Calculated properties

| formula | symmetry | case | theory | remark | result |
|---|---|---|---|---|---|
| Pr₂NBi | #129 | (100) surface plane, slab thickness = 4.6 Å | EV93 | - | electron affinity 2.26 eV |
| SrMg₂Ti₂O₇ | #8 | - | DFT-HSE06 | - | volume 11.3 Å³ per atom |
| Y₃ScAl₄ | #123 | (110) surface plane, slab thickness = 9.9 Å | DFT-r2SCAN | - | mean distance to the nearest neighbour 3.032 Å; distance between the film's outermost nuclei 8.121 Å; shortest distance between two atoms 2.936 Å |
| Hf₂CoNi₆ | #12 | (001) surface plane, slab thickness = 11.9 Å | optPBE-vdW | - | density of states within about 0.2 eV of the Fermi level 1.108 states/eV per atom; spin polarisation near the Fermi level -23.36 %; largest spin moment on one atom 0.740 μB |
| Al5P2Sb3 | Imm2 | (100) surface, 8.3 Å film | DFT-r2SCAN | - | ionization energy 5.42 eV |
| L12 NbRu₃ | - | (311) surface plane, slab thickness = 7.0 Å | DFT-HSE06 | - | work function 4.23 eV |
| Ba₂TiRuO₆ | #65 | K-for-Ba substitution (K_Ba), substituted fraction x = 1/6 | DFT-r2SCAN | - | density of states within about 0.4 eV of the Fermi level 0.168 states/eV per atom; spin polarisation near the Fermi level -70.55 %; net spin moment of the cell 7 μB; largest spin moment on one atom 1.400 μB |
| Sc₃RuRh₂Ga₃ | #189 | neutral vacancy on the Ga sublattice (V_Ga), calculated in a cell of 27 atoms | DFT-r2SCAN | - | mean outward shift of the defect site's first shell of neighbours 0.059 Å; largest shift of a host atom 0.099 Å |
| D019 WIr₃ | - | (101̄1) surface plane, slab thickness = 12.9 Å | DFT (LDA) | - | calculated band gap 0.00 eV |
| magnesium germanium phosphide (MgGeP₂) | #115 | neutral vacancy on the P sublattice (V_P), 32-atom supercell, referenced to the pure elements | optB88-vdW | doubtful: it includes the strain energy of another functional's geometry | formation energy 1.24 eV |
| chalcopyrite silver indium telluride | - | Cd-for-Ag substitution (Cd_Ag), substituted fraction x = 1/8 | SevenNet-0 (machine-learned potential) | - | substitution energy -0.52 eV |
| MgPbSSe | P2/m | neutral Mg-on-Pb antisite (next to 2 S and 4 Se), 32-atom cell, from the pure elements | DFT-HSE06 | doubtful: it includes the strain energy of another functional's geometry | formation energy -1.63 eV |